Simulation summary

[detailed balance with unit sticking on r2SCAN+rVV10//rev-vdW-DF2] surface-bound C2H4 on silicon-terminated NbSi2(10-12) (remark: the same calculation in rev-vdW-DF2 missed its lab check on binding energies): log10 of the desorption rate constant in s⁻¹ (200 °C) = 3.2, log10 of the desorption rate constant in s⁻¹ (300 °C) = 5.7, log10 of the desorption rate constant in s⁻¹ (400 °C) = 7.3
[detailed balance with unit sticking on optB88-vdW//rev-vdW-DF2] Ru(CH3)Cp(CO)2 adsorbed on Ru(0001) (remark: the same calculation in rev-vdW-DF2 missed its lab check on binding energies): log10 of the desorption rate constant in s⁻¹ (200 °C) = -8.9, log10 of the desorption rate constant in s⁻¹ (300 °C) = -4.1, log10 of the desorption rate constant in s⁻¹ (400 °C) = -0.7
[detailed balance with unit sticking on optB88-vdW//rev-vdW-DF2] SiBr3Cl adsorbed on Si-terminated tetragonal MoSi2(112) (remark: the same calculation in rev-vdW-DF2 missed its lab check on binding energies): log10 of the desorption rate constant in s⁻¹ (200 °C) = 10.8, log10 of the desorption rate constant in s⁻¹ (300 °C) = 11.8, log10 of the desorption rate constant in s⁻¹ (400 °C) = 12.4
[detailed balance with unit sticking on RPBE//rev-vdW-DF2] PtCl2(ads) on PtSi(011) (b < a < c setting) with outermost Si layer (remark: the same calculation in rev-vdW-DF2 missed its lab check on binding energies): log10 of the desorption rate constant in s⁻¹ (200 °C) = -21.0, log10 of the desorption rate constant in s⁻¹ (300 °C) = -14.5, log10 of the desorption rate constant in s⁻¹ (400 °C) = -10.0
[detailed balance with unit sticking on r2SCAN+rVV10//rev-vdW-DF2] CH3NCH2 adsorbed on Al/Ni-terminated NiAl(110) (remark: the same calculation in rev-vdW-DF2 missed its lab check on binding energies): log10 of the desorption rate constant in s⁻¹ (200 °C) = 4.7, log10 of the desorption rate constant in s⁻¹ (300 °C) = 7.0, log10 of the desorption rate constant in s⁻¹ (400 °C) = 8.6
[detailed balance with unit sticking on RPBE//rev-vdW-DF2] HCHO adsorption on Si-terminated MnP-type RhSi(011), axes ordered b < a < c (remark: the same calculation in rev-vdW-DF2 missed its lab check on binding energies): log10 of the desorption rate constant in s⁻¹ (200 °C) = 8.0, log10 of the desorption rate constant in s⁻¹ (300 °C) = 9.5, log10 of the desorption rate constant in s⁻¹ (400 °C) = 10.6
[detailed balance with unit sticking on r2SCAN+rVV10//rev-vdW-DF2] Cl(ads) as an atomic adsorbate on Si-terminated Mo3Si(110) (remark: the same calculation in rev-vdW-DF2 missed its lab check on binding energies): log10 of the desorption rate constant in s⁻¹ (200 °C) = -21.1, log10 of the desorption rate constant in s⁻¹ (300 °C) = -14.9, log10 of the desorption rate constant in s⁻¹ (400 °C) = -10.6
[detailed balance with unit sticking on r2SCAN+rVV10//rev-vdW-DF2] SiCl3OH adsorbed on Ru/Si-terminated CsCl-type RuSi(110) (remark: the same calculation in rev-vdW-DF2 missed its lab check on binding energies): log10 of the desorption rate constant in s⁻¹ (200 °C) = 10.1, log10 of the desorption rate constant in s⁻¹ (300 °C) = 11.2, log10 of the desorption rate constant in s⁻¹ (400 °C) = 12.0
[detailed balance with unit sticking on r2SCAN+rVV10//rev-vdW-DF2] surface-bound SiBrCl3 on silicon-terminated TaSi2(10-12) (remark: the same calculation in rev-vdW-DF2 missed its lab check on binding energies): log10 of the desorption rate constant in s⁻¹ (200 °C) = 12.3, log10 of the desorption rate constant in s⁻¹ (300 °C) = 13.0, log10 of the desorption rate constant in s⁻¹ (400 °C) = 13.4
[detailed balance with unit sticking on rev-vdW-DF2] HfBr3 adsorbed on HfN(100) exposing both Hf and N atoms (remark: this method missed its lab check on binding energies): log10 of the desorption rate constant in s⁻¹ (200 °C) = -25.9, log10 of the desorption rate constant in s⁻¹ (300 °C) = -18.2, log10 of the desorption rate constant in s⁻¹ (400 °C) = -12.9
[detailed balance with unit sticking on rev-vdW-DF2] AlBr3 adsorbed on Al-terminated γ-TiAl(110) (remark: this method missed its lab check on binding energies): log10 of the desorption rate constant in s⁻¹ (200 °C) = -5.0, log10 of the desorption rate constant in s⁻¹ (300 °C) = -1.3, log10 of the desorption rate constant in s⁻¹ (400 °C) = 1.3
[detailed balance with unit sticking on r2SCAN+rVV10//rev-vdW-DF2] cyclic CH(CH2CH3)CH2CH2CH2CH2 adsorbed on Si-terminated NiSi2(111) (remark: the same calculation in rev-vdW-DF2 missed its lab check on binding energies): log10 of the desorption rate constant in s⁻¹ (200 °C) = 11.5, log10 of the desorption rate constant in s⁻¹ (300 °C) = 12.3, log10 of the desorption rate constant in s⁻¹ (400 °C) = 12.9
[detailed balance with unit sticking on r2SCAN+rVV10//rev-vdW-DF2] SiHCl3 on the Si-terminated (021) facet of TiSi2 in the C49 structure (axis convention a < c < b) (remark: the same calculation in rev-vdW-DF2 missed its lab check on binding energies): log10 of the desorption rate constant in s⁻¹ (200 °C) = 12.8, log10 of the desorption rate constant in s⁻¹ (300 °C) = 13.3, log10 of the desorption rate constant in s⁻¹ (400 °C) = 13.6
[detailed balance with unit sticking on rev-vdW-DF2] PH3 adsorbed on Rh(211) (remark: this method missed its lab check on binding energies): log10 of the desorption rate constant in s⁻¹ (200 °C) = -2.0, log10 of the desorption rate constant in s⁻¹ (300 °C) = 1.0, log10 of the desorption rate constant in s⁻¹ (400 °C) = 3.0
[detailed balance with unit sticking on optB88-vdW//rev-vdW-DF2] Al(CH3)2Cp adsorbed on Al-terminated Al3Ta(110) (remark: the same calculation in rev-vdW-DF2 missed its lab check on binding energies; some starts fell apart, so it may be short-lived): log10 of the desorption rate constant in s⁻¹ (200 °C) = 4.3, log10 of the desorption rate constant in s⁻¹ (300 °C) = 6.9, log10 of the desorption rate constant in s⁻¹ (400 °C) = 8.7
[detailed balance with unit sticking on r2SCAN+rVV10//rev-vdW-DF2] AlI adsorbed on RhAl(110) exposing both Al and Rh atoms (remark: the same calculation in rev-vdW-DF2 missed its lab check on binding energies): log10 of the desorption rate constant in s⁻¹ (200 °C) = -21.5, log10 of the desorption rate constant in s⁻¹ (300 °C) = -14.9, log10 of the desorption rate constant in s⁻¹ (400 °C) = -10.3
[detailed balance with unit sticking on optB88-vdW//rev-vdW-DF2] CH4 adsorption on Ni-terminated δ-Ni2Si(100), axes ordered b < a < c (remark: the same calculation in rev-vdW-DF2 missed its lab check on binding energies): log10 of the desorption rate constant in s⁻¹ (200 °C) = 11.2, log10 of the desorption rate constant in s⁻¹ (300 °C) = 11.5, log10 of the desorption rate constant in s⁻¹ (400 °C) = 11.7
[detailed balance with unit sticking on r2SCAN+rVV10//rev-vdW-DF2] surface-bound TiCl3 on aluminum-terminated Al3Ti(110) (remark: the same calculation in rev-vdW-DF2 missed its lab check on binding energies; may include the slab's own magnetism): log10 of the desorption rate constant in s⁻¹ (200 °C) = -10.2, log10 of the desorption rate constant in s⁻¹ (300 °C) = -5.4, log10 of the desorption rate constant in s⁻¹ (400 °C) = -2.0
[detailed balance with unit sticking on rev-vdW-DF2] Cu(P(CH3)3)(acac) adsorbed on Cu(111), acac: acetylacetonate (remark: this method missed its lab check on binding energies): log10 of the desorption rate constant in s⁻¹ (200 °C) = -0.5, log10 of the desorption rate constant in s⁻¹ (300 °C) = 2.7, log10 of the desorption rate constant in s⁻¹ (400 °C) = 5.0
[detailed balance with unit sticking on optB88-vdW//rev-vdW-DF2] iPr-dad adsorbed on Co/Si-terminated CoSi2(110), iPr-dad: 1,4-diisopropyl-1,4-diazabutadiene (remark: the same calculation in rev-vdW-DF2 missed its lab check on binding energies): log10 of the desorption rate constant in s⁻¹ (200 °C) = -8.0, log10 of the desorption rate constant in s⁻¹ (300 °C) = -3.1, log10 of the desorption rate constant in s⁻¹ (400 °C) = 0.3
[detailed balance with unit sticking on optB88-vdW//rev-vdW-DF2] surface-bound AlF3 on aluminum-terminated RuAl(100) (remark: the same calculation in rev-vdW-DF2 missed its lab check on binding energies): log10 of the desorption rate constant in s⁻¹ (200 °C) = -11.8, log10 of the desorption rate constant in s⁻¹ (300 °C) = -6.8, log10 of the desorption rate constant in s⁻¹ (400 °C) = -3.3
[detailed balance with unit sticking on RPBE//rev-vdW-DF2] MoOCl3/Mo(110) adsorption system (remark: the same calculation in rev-vdW-DF2 missed its lab check on binding energies; some starts fell apart, so it may be short-lived): log10 of the desorption rate constant in s⁻¹ (200 °C) = -13.8, log10 of the desorption rate constant in s⁻¹ (300 °C) = -8.1, log10 of the desorption rate constant in s⁻¹ (400 °C) = -4.1
[detailed balance with unit sticking on optB88-vdW//rev-vdW-DF2] CH3CH2OH adsorbed on Co(0001) (remark: the same calculation in rev-vdW-DF2 missed its lab check on binding energies): log10 of the desorption rate constant in s⁻¹ (200 °C) = 9.4, log10 of the desorption rate constant in s⁻¹ (300 °C) = 10.5, log10 of the desorption rate constant in s⁻¹ (400 °C) = 11.2
[detailed balance with unit sticking on RPBE//rev-vdW-DF2] CH3NCH2 adsorbed on CoSi(100) exposing both Co and Si atoms (remark: the same calculation in rev-vdW-DF2 missed its lab check on binding energies): log10 of the desorption rate constant in s⁻¹ (200 °C) = 9.4, log10 of the desorption rate constant in s⁻¹ (300 °C) = 10.9, log10 of the desorption rate constant in s⁻¹ (400 °C) = 11.9
[detailed balance with unit sticking on rev-vdW-DF2] AlCl* on Al-terminated θ-CuAl2(001) (remark: this method missed its lab check on binding energies): log10 of the desorption rate constant in s⁻¹ (200 °C) = -1.4, log10 of the desorption rate constant in s⁻¹ (300 °C) = 1.6, log10 of the desorption rate constant in s⁻¹ (400 °C) = 3.7
[detailed balance with unit sticking on rev-vdW-DF2] SiF3I adsorbed on the NiSi (010) facet terminated by nickel and silicon (b axis shortest, c axis longest) (remark: this method missed its lab check on binding energies): log10 of the desorption rate constant in s⁻¹ (200 °C) = 12.4, log10 of the desorption rate constant in s⁻¹ (300 °C) = 12.9, log10 of the desorption rate constant in s⁻¹ (400 °C) = 13.3
[detailed balance with unit sticking on rev-vdW-DF2] SiBr2(CH3)2/W(110) adsorption system (remark: this method missed its lab check on binding energies): log10 of the desorption rate constant in s⁻¹ (200 °C) = 7.6, log10 of the desorption rate constant in s⁻¹ (300 °C) = 9.1, log10 of the desorption rate constant in s⁻¹ (400 °C) = 10.2
[detailed balance with unit sticking on r2SCAN+rVV10//rev-vdW-DF2] CO2 adsorbed on the (010) surface of ScSi with mixed Sc/Si termination (lattice parameters c < a < b) (remark: the same calculation in rev-vdW-DF2 missed its lab check on binding energies; the program warned about an electronic state): log10 of the desorption rate constant in s⁻¹ (200 °C) = -9.4, log10 of the desorption rate constant in s⁻¹ (300 °C) = -4.8, log10 of the desorption rate constant in s⁻¹ (400 °C) = -1.7
[detailed balance with unit sticking on RPBE//rev-vdW-DF2] C2H2 adsorbed on Si-terminated TiSi(210) (axes b < c < a) (remark: the same calculation in rev-vdW-DF2 missed its lab check on binding energies): log10 of the desorption rate constant in s⁻¹ (200 °C) = -1.3, log10 of the desorption rate constant in s⁻¹ (300 °C) = 1.9, log10 of the desorption rate constant in s⁻¹ (400 °C) = 4.2
[detailed balance with unit sticking on optB88-vdW//rev-vdW-DF2] cyclo[CH2CH2CH2CH2CH2CH2CH2CH2]/IrSi(011), Si-terminated (axes b < a < c) (remark: the same calculation in rev-vdW-DF2 missed its lab check on binding energies): log10 of the desorption rate constant in s⁻¹ (200 °C) = 8.6, log10 of the desorption rate constant in s⁻¹ (300 °C) = 9.9, log10 of the desorption rate constant in s⁻¹ (400 °C) = 10.8
[detailed balance with unit sticking on rev-vdW-DF2] SiBr2Cl2* on Si-terminated t-WSi2(112) (remark: this method missed its lab check on binding energies): log10 of the desorption rate constant in s⁻¹ (200 °C) = 12.4, log10 of the desorption rate constant in s⁻¹ (300 °C) = 13.1, log10 of the desorption rate constant in s⁻¹ (400 °C) = 13.6
[detailed balance with unit sticking on rev-vdW-DF2] cyclo-CH2CH2CH2CHCH_ads at the Ir(211) surface (remark: this method missed its lab check on binding energies): log10 of the desorption rate constant in s⁻¹ (200 °C) = -5.3, log10 of the desorption rate constant in s⁻¹ (300 °C) = -1.3, log10 of the desorption rate constant in s⁻¹ (400 °C) = 1.5